crystal; space group; case; theory; remark; formation energy [eV per atom]
ZrNbN2; P3m1; -; PBEsol; -; -1.60
WVB2; Pmm2; -; PET-OMAD-S (machine-learned potential); doubtful: it relaxed to a cell whose proportions differ from the given one's by over 8%; -0.18
molybdenum monophosphide; P6_3/mmc; started as NiAs type; LDA; doubtful: it includes the strain energy of another functional's geometry; -0.73
Hg2SnBr6; -; two-dimensional crystal; PET-OMAD-S (machine-learned potential); -; -0.66
As3GaN4; P3m1; -; SevenNet-l3i5 (machine-learned potential); -; 0.32
NbZrSnS6; P3m1; -; rev-vdW-DF2; -; -0.89
SnGe6Pb; P3m1; -; LDA; -; 0.12
TiMoSi4; P2_1/m; -; PBEsol; -; -0.44